Simulation summary

1. Na3YU2Te6 (C2/m): r²SCAN+rVV10 shifted to the HSE06 gap refractive index n at 28° from [010] (λ = 589 nm) 2.55, refractive index n at 39° from [100] (λ = 589 nm) 2.61, n(589 nm) at 49° from c 2.59
2. Cs3Sc3PaSe8 (R-3m): r²SCAN+rVV10 shifted to the HSE06 gap ordinary index n_o at 589 nm (E ⊥ c) 2.45, refractive index at 589 nm for light polarized along c 2.24
3. Mo₃Fe₂NaO₁₂ (#2): r²SCAN+U shifted to the HSE06 gap refractive index (589 nm, nearly ⊥ ab plane) 1.89, refractive index n at 7° from [010] (λ = 589 nm) 2.11, n (λ = 589 nm, E nearly ⊥ bc) 2.16
4. Tm2GeI2 (R-3m): r²SCAN+rVV10 shifted to the HSE06 gap ordinary index n_o at 589 nm (E ⊥ c) 2.71, refractive index at 589 nm for light polarized along c 3.17